Computed values

the Ti adatom on Al-terminated L10 TiAl(001), ideal cut, lowest-energy termination; DFT (PBEsol) (remark: not checked against measurements; its lowest form is Ti on Al's site plus Al adatom; uses lower magnetic states in which it wasn't relaxed); effective formation energy at 300 °C relative to the stoichiometric bulk crystal 0.73 eV
Al/Ni-terminated NiAl(110) with one Al atom 2.1 Å below the surface replaced by Hf; BEEF-vdW on rescaled rev-vdW-DF2 geometries (remark: the same calculation in rev-vdW-DF2 missed its lab check on pure metals); substitution energy of Hf for Al relative to bulk Hf and bulk Al 0.56 eV; E_seg (vs. equivalent site 4.2 Å deep, negative when this site is preferred) -0.25 eV
Ir-site Al at the commensurate IrAl(110)/TaN(0001) heterointerface, with TaN in the WC structure type and Ta-terminated, substituting on the most open Ir site, one antisite atom per 1.14 nm², matched at 9:16 surface cells, rotated by 5.9°, TaN strained by -0.4% and -4.2%; r2SCAN meta-GGA (remark: not checked against measurements; an idealized interface, with no sites tried inside the TaN); segregation energy relative to a substitutional site in bulk IrAl (negative = favorable segregation) -0.09 eV
monoclinic HfO2, interstitial C (C_{i}), M_tot = 0 μ_B at q = 0, M_tot = 1 μ_B at q = -1, metastable state at q = -1; r2SCAN meta-GGA (remark: a lower electronic state was found; one charge is never the lowest (negative U); the host also self-traps holes; such values missed their lab check); FWHM at 0 K of the luminescence from hole capture by a centre of charge -1 0.57 eV
Ga2O3 in the amorphous phase, Ga atom (bonded to 4 O; to 5 O without the defect; 2.25 Å from the defect) at an O vacancy (charge +2; the missing O was bonded to 3 Ga; nearest metals Ga at 2.2 Å, Ga at 2.4 Å, Ga at 2.7 Å, Ga at 3.4 Å and Ga at 3.5 Å); r2SCAN meta-GGA (remark: not checked against measurements; a learned potential made the glass; without the cell's charged background, about 0.2 eV higher per unit of positive charge; with the core hole its sign may differ); initial-state gallium 1s core-electron binding energy minus its mean value in the film without defects 0.10 eV; defect-induced initial-state shift in the Ga 1s binding energy of the same atom 0.21 eV
gaseous In(guan), guan: N,N'-diisopropyl-2-dimethylamidoguanidinato; PBE0-D3(BJ); μ 3.05 D; energy of the highest occupied molecular orbital -5.48 eV; calculated HOMO/LUMO gap, ΔEH-L 4.52 eV; zero-point vibrational energy 758.5 kJ mol⁻¹; S°(298 K) 548 J/(mol K); harmonic frequency of the mode with the highest IR intensity 1524 cm-1
Al in place of Ga at the 180° domain wall on (21-30) in wurtzite GaN, an IDB* with a kink every 2½ cells, whose step moves those kinks, charge 0, one defect per 87 Å² of wall; LDA on r²SCAN+rVV10 geometries (remark: not checked against measurements); binding energy between defect and domain wall, Eb > 0 for attraction 0.060 eV; unsigned energy difference of the defect between the two domains 0.000 eV
freestanding (100)-oriented nonpolar Pbcn ZrO2 thin film with a thickness of 8 cation layers, hkl relative to a 5.0 Å × 5.6 Å × 5.2 Å cell, unpassivated; one-shot HSE06 on r²SCAN+rVV10 orbitals and geometries (remark: not checked against measurements; the Pbcn crystal isn't quite a minimum; it may have no barrier to the lower form; only metastable; the k-mesh can miss a band edge); bulk-referenced electron affinity (average of the two surfaces) 2.46 eV